{"formula": "YRh2Al2", "sg": "No. 139", "case": "in the unit cell of YCo2Al2", "xc": "DFT-PBEsol", "single-crystal elastic constant C33 [GPa]": 278.2, "single-crystal elastic constant C44 [GPa]": 38.81, "Poisson's ratio (Voigt–Reuss–Hill average)": 0.431, "longitudinal sound velocity v_l (polycrystalline) [km/s]": 5.814, "speed of sound (shear waves, polycrystal) [km/s]": 2.024, "Debye temperature derived from elastic moduli [K]": 274.2}